DFT results

PBEsol gives HfNbC<sub>2</sub> (hafnium niobium carbide) (R-3m) (+2% biaxial strain in the (11-20) plane) a cell volume per atom of 11.9 Å³ per atom.

LDA gives ZrVSb (I4/mmm) (remark: doubtful: it includes the strain energy of another functional's geometry) an E<sub>f</sub> of -0.45 eV/atom.